DFT results

* intermetallic Y<sub>3</sub>Mg<sub>2</sub>Pd<sub>3</sub>In (space group Amm2): r2SCAN meta-GGA electrons per atom (filled shells, Y 4d) 2.1, band centre from the Fermi level (filled shells, Y 4d) -2.08 eV, electrons per atom (filled shells, Pd 4d) 9.4, band centre from the Fermi level (filled shells, Pd 4d) -3.40 eV, electrons per atom (filled shells, In 5s) 1.2, band centre from the Fermi level (filled shells, In 5s) -5.90 eV
* intermetallic CaMg<sub>3</sub>Zn (space group P2<sub>1</sub>/m): r2SCAN meta-GGA quadrupole coupling size (Zn) 3.55 MHz, highest NQR line (Zn) 1.03 MHz